Calculated properties

formula	space group	case	theory	vacuum work function [eV]
tetragonal GaSrN(1 1 0)	P4/nmm, tetragonal	10.7 Å film	vdW-DF2	3.2
tetragonal AuWTa(1 0 0)	P4/nmm, tetragonal	6.6 Å film	HSE06 hybrid DFT	4.1
tetragonal CuAu5(1 1 0)	P4/mmm, tetragonal	6.1 Å film	HISS	5.0
hexagonal CoNbP(10-10)	P-62m, hexagonal	10.4 Å film	r2SCAN meta-GGA	3.8